{"compound": "a regular Al-O bond near the interface of Al2O3 on Al0.25Ga0.75N(0001)", "system": "1.6 Å into the amorphous Al2O3 from interface 1, the Ga face, (0001), of Al0.25Ga0.75N against Al2O3, total charge 0, reaction: among the atoms of Al-O + HF, a step that breaks O-Al, Al-F, O-H and Al-F and forms O-H, O-Al, Al-F and Al-F", "method": "HISS", "remark": "one path at one site in one model; a more direct path may be much lower; not checked against measurements", "transition-state energy, ETS, with the bare neutral site and HF in the gas phase as the energy zero [eV]": 1.48}
{"compound": "pristine (0001) facet of α-phase Al2O3", "system": "surface Al atom (bonded to 3 O, and to F of the adsorbate; 0.3 Å above the adsorbate-free surface's top heavy atom) beside intact adsorbed XeF2, coverage 0.73 per nm²", "method": "HSE06 ΔSCF on r²SCAN+rVV10 geometries", "remark": "its lab check passed, but had no case like this; its calibration, in a metal, may not carry over; at best metastable, as a reacted form is lower", "Al 2p3/2 core-level binding energy (CLBE, from the surface's pre-adsorption vacuum level, aligned to one measured peak) [eV]": 78.48}
{"compound": "the gas-phase dissociation B(CF3)3 → B(CF3)2 + CF3", "method": "r²SCAN-D4//ωB97X-D3(BJ)", "remark": "not checked against measurements", "energy required to break the bond at T = 0 K [eV]": 4.01}
{"compound": "a-InGaZnO4 (cooling rate 3 K/ps)", "system": "In atom (with a share of the trapped electrons; neighbours O at 2.17, 2.18, 2.32, 2.37 and 2.44 Å; nearest metal Zn at 2.65 Å; 1.87 Å from the defect) at an O vacancy (charge 0; the missing O was bonded to 2 In, 1 Ga and 1 Zn; nearest metals Zn at 1.5 Å, In at 1.9 Å, Ga at 2.1 Å, In at 3.0 Å and Ga at 3.6 Å)", "method": "r2SCAN meta-GGA", "remark": "a learned potential made the glass; includes a lasting rearrangement of the glass", "number of s electrons gained within the atom's sphere on introducing the defect": 0.14}
{"compound": "the gas-phase dissociative electron attachment e⁻ + PCl2(SH) → PCl(SH)⁻ + Cl", "method": "B2GP-PLYP-D3(BJ)//ωB97X-D3(BJ)", "remark": "not checked against measurements", "thermodynamic threshold energy at 0 K [eV]": 1.48}
{"compound": "H-covered 4H-SiC(11-20)", "system": "reaction SiCl2(g) + H* → SiHCl2* (insertion in a surface bond) at a surface Si atom, 1.07 nm² cell", "method": "r²SCAN+rVV10", "QTAIM (Bader) charge of the reacting H atom at the transition state [e]": -0.73}
{"compound": "gas-phase reaction SnF4(PMe3) → SnF4 + PMe3", "method": "a collision-limit estimate on ωB97M(2)//PBE0-D3(BJ)", "remark": "not checked against measurements", "maximum possible log10 k∞ at 200 °C, k∞ in s⁻¹": 3.6, "maximum possible log10 k∞ at 300 °C, k∞ in s⁻¹": 6.1, "maximum possible log10 k∞ at 400 °C, k∞ in s⁻¹": 7.9}
{"compound": "additional Tl atom in organosilicate glass (SiCOH) with a 25% fraction of CH2 bridging groups", "system": "Fermi level at mid-gap", "method": "r²SCAN+rVV10 on r²SCAN geometries", "remark": "not checked against measurements; the glass is a bond-switching model", "most stable charge state [e]": 1}